First-principles data

crystal; symmetry; case; theory; result
tetragonal SnGe13; I-4m2, #119; -; GGA-PBEsol; "electronic DOS in a window of about ±0.4 eV centered on the Fermi energy 0.062 states/eV per atom; modulus of rigidity (Hill average) 43.03 GPa; Young's modulus (Voigt–Reuss–Hill average) 105.6 GPa; elastic stiffness coefficient c11 125.7 GPa; elastic stiffness coefficient c12 25.01 GPa; elastic stiffness coefficient c13 42.91 GPa"
Zr2V2SnGe; Imma; -; HSE; "electronic DOS in a window of about ±0.4 eV centered on the Fermi energy 0.343 states/eV per atom; modulus of rigidity (Hill average) 58.49 GPa; Young's modulus (Voigt–Reuss–Hill average) 154.8 GPa; frequency of the highest optical mode at Γ in the computed cell 303.3 cm^-1; enthalpy of mixing ΔH_mix from the P4/nmm end members ZrVSn and ZrVGe 25.23 meV per atom; Poisson's ratio νH in the Hill approximation 0.323"
triclinic InGa2N2Sb; P1, #1; -; TASK; electronic DOS in a window of about ±0.4 eV centered on the Fermi energy 0.139 states/eV per atom
tetragonal RhSn2; I4/mcm, #140; -; r²SCAN; electronic DOS in a window of about ±0.4 eV centered on the Fermi energy 0.371 states/eV per atom
tetragonal NbAg4; I4/m, #87; -; GGA-PBEsol; "electronic DOS in a window of about ±0.4 eV centered on the Fermi energy 0.812 states/eV per atom; modulus of rigidity (Hill average) 37.69 GPa; Young's modulus (Voigt–Reuss–Hill average) 103.9 GPa; elastic stiffness coefficient c11 179.7 GPa; elastic stiffness coefficient c12 119.0 GPa; elastic stiffness coefficient c13 127.6 GPa"
tetragonal TiNbVBi; I4/mmm, #139; -; WC; electronic DOS in a window of about ±0.4 eV centered on the Fermi energy 0.870 states/eV per atom
monoclinic Pt3Te2Se4; Cm, #8; -; DFT-LDA; electronic DOS in a window of about ±0.4 eV centered on the Fermi energy 0.339 states/eV per atom
monoclinic La2Pt2Cd; C2/m, #12; -; r²SCAN; "electronic DOS in a window of about ±0.4 eV centered on the Fermi energy 0.645 states/eV per atom; frequency of the highest optical mode at Γ in the computed cell 149.7 cm^-1"
trigonal LiPd2Cu9; P-3m1, #164; -; r²SCAN; electronic DOS in a window of about ±0.4 eV centered on the Fermi energy 0.301 states/eV per atom
Zr3O2S; P63/mmc; on the lattice of Zr3C2S; revTPSS; electronic DOS in a window of about ±0.4 eV centered on the Fermi energy 0.563 states/eV per atom
tetragonal NbW3; P4/mmm, #123; -; TM; electronic DOS in a window of about ±0.4 eV centered on the Fermi energy 0.403 states/eV per atom
tetragonal IrInO4; I4_1md, #109; lattice fixed to that of IrAlO4; GGA-PBEsol; electronic DOS in a window of about ±0.4 eV centered on the Fermi energy 0.440 states/eV per atom